Formula	Space group	Functional	Remark	Highest phonon wavenumber at q = 0 (without LO–TO splitting) [1/cm]
Ag₂HgGeSe₂Te₂	Fmm2	PBEsol	without LO-TO splitting	235
In₂GaAl₂Sb₅	I-4m2	PBEsol	without LO-TO splitting	318
CsGeSbBr6	P312	r²SCAN	without LO-TO splitting	189
SrAu₃Sn₂	C2/m	PBEsol	without LO-TO splitting	166
In₂Ga₃AsSb₄	R3m	PET-MAD-S 1.6 (machine-learned potential)	without LO-TO splitting	246
LaPdNiGe₂	P4/nmm	SevenNet-l3i5 (machine-learned potential)	without LO-TO splitting	237
Hf2NbGe	P4/mmm	PBEsol	without LO-TO splitting	196
Pt₈PdCu₂	C2/m	PBEsol	without LO-TO splitting	206
MgNiO₃	R-3	PBEsol	without LO-TO splitting	669
CsNa2H3	Immm	SevenNet-l3i5 (machine-learned potential)	without LO-TO splitting	877
WRu₁₂	Im-3	PET-OMat-S (machine-learned potential)	without LO-TO splitting	244
Sc3PtGa5	P-62m	PBEsol	without LO-TO splitting	250
Au₃Ga₂Al	Pmmn	PBEsol	without LO-TO splitting	301
BeZn₄S₃Te₂	R3m	PBEsol	without LO-TO splitting	503
Pd₂Ni	I4/mmm	MEAM (force field)	without LO-TO splitting	218
PdNiAu₂Sn₆	P2₁/c	PBEsol	without LO-TO splitting	225
Y₂PdGa	P4/mmm	PBEsol	without LO-TO splitting	177
FeNi5	P4/mmm	EAM (force field)	without LO-TO splitting	448
MgB₂S₄	I4/m	MACE-MPA-0 (machine-learned potential)	without LO-TO splitting	743
TaRuGe	P-6m2	GAM	without LO-TO splitting	288
SrAl₂As₂	P6₃/mmc	PBEsol	without LO-TO splitting	414
Co₂Ni₂InSb	P-6m2	SevenNet-0 (machine-learned potential)	not the ground state; without LO-TO splitting	212
Pt₅Ge	C2/m	PET-MAD-S 1.6 (machine-learned potential)	without LO-TO splitting	224
SrPtIn	P-62m	PBEsol	without LO-TO splitting	153